Computed values

crystal	symmetry	functional	result
orthorhombic calcium copper phosphide (CaCu4P2)	Cmmm	r2SCAN	transport spin polarisation Pt (negative for minority spin) 0.00 %; lowest plasma frequency ωp along any direction 4.26 eV; largest plasma energy ħω_p along any direction 4.84 eV; resistivity scaling figure of merit ρ0 × λ 15.7 10⁻¹⁶ Ω m²; minimum ρλ over the transport axes 14.6 10⁻¹⁶ Ω m²; ρλ along the worst axis 17.6 10⁻¹⁶ Ω m²
tetragonal intermetallic Mg2Ni3Cd3	P4/mmm	PBEsol	magnetic moment per atom 0.00 μ_B/atom